At the GGA-PBEsol level, ordered CdIn0.5Al1.5O4 [No. 8] shows a smallest first-neighbour distance of indium of 2.156 Å and a longest In–neighbour distance in the first coordination sphere of 2.266 Å.
According to HSE06@PBE, In2AlSb3 [No. 156] has a calculated direct band gap of 0.797 eV.
At the PBE+D3(BJ) level, beta-indium monoselenide shows a volume per atom of 29.2 Å³ per atom.
At the SevenNet-0 (machine-learned potential) level, Cr2NbC3 [No. 164] shows a wavenumber of the lowest-lying optical phonon at the Brillouin zone centre (negative if imaginary) of 70.41 cm⁻¹.
At the GGA-PBEsol level, ordered HfGe0.5Si0.5Te [No. 115] ((001)-plane biaxial strain: +3%) shows a lattice parameter a of 3.812 Å, a c-axis lattice parameter of 8.441 Å, a density of 9.651 g/cm^3, an average nearest-neighbor distance of 2.811 Å, a smallest first-neighbour distance of silicon of 2.696 Å and a longest Si–neighbour distance in the first coordination sphere of 2.814 Å.
According to MEAM (force field), titanium [No. 229] has an energy with respect to the hexagonal close-packed structure of 23.82 meV per atom.
According to HSE06@PBE, cesium hexafluorohafnate [No. 225] (under 5 GPa pressure) has a calculated direct band gap of 10.24 eV.
At the GW (G0W0@PBEsol) level, TiGe [No. 216] shows a calculated band gap of 0.39 eV.
At the revPBE level, manganese ditelluride [No. 205] shows a total magnetic moment per atom of 0.36 μB per atom.
At the vdW-DF-cx level, boron nitride [No. 42] shows a wavenumber of the lowest-lying optical phonon at the Brillouin zone centre (negative if imaginary) of 702.7 cm⁻¹.
According to r²SCAN+rVV10, ordered GeS1.5Se0.5 [No. 156] (constrained to the Sn2S3Se lattice) has a calculated band gap of 0.17 eV.
According to GGA-PBEsol, GeSO3 [P21/m] has a formation enthalpy of -1.18 eV per atom.